Simulation summary

* RuIn3 (P42/mnm): DFT (LDA) theoretical min. direct gap 0.575 eV
* tetragonal sodium hexafluorotantalate (P42/mcm), +2.25% shear strain between [001] and [110]: r²SCANh theoretical min. direct gap 7.973 eV